## MnFeCoPd (P4mm)
GGA-PBEsol results
longitudinal speed of sound in a polycrystal: 5.582 km/s
transverse speed of sound in a polycrystal: 2.862 km/s
elastic Debye temperature: 416.2 K

## La2Ir3PtSn4 (P-4m2), neutral La vacancy, 30-atom cell, from the pure elements
rev-vdW-DF2 results
remark: doubtful: it includes the strain energy of another functional's geometry
formation energy: 4.19 eV

## monoclinic ordered In0.4Al0.6P0.2As0.8 (Cm, no. 8)
r²SCAN results
calculated smallest direct gap: 1.562 eV

## Ta5Nb3W8 (Cmm2)
HSE results
formation energy: -0.04 eV/atom